{"compound": "LiYPCl", "space_group": "R3m, rhombohedral", "system": "+0.75% biaxial strain in the (0001) plane", "method": "r2SCAN+rVV10", "computed Eg [eV]": 2.30}
{"compound": "AlBAs2", "space_group": "I212121, orthorhombic", "system": "-3% uniaxial strain along [001]", "method": "PBEsol+D3(BJ)", "computed Eg [eV]": 0.51}
{"compound": "HfW2Mo3N6", "space_group": "P-3m1", "system": "at 8 GPa", "method": "DFT (PBE)", "computed Eg [eV]": 0.00}
{"compound": "Ta3NbO10", "space_group": "Pm", "system": "+0.5% uniaxial strain along [010]", "method": "DFT (PBE)", "computed Eg [eV]": 1.66}